First-principles data

Hf2PtSe6 in R-3 / r2SCAN+D3(BJ) / average volume per atom: 24.3 Å^3/atom
strontium rhodium gallium nitride (Sr2RhGaN) in P4/mmm, No. 123 / DFT (LDA) / average volume per atom: 20.9 Å^3/atom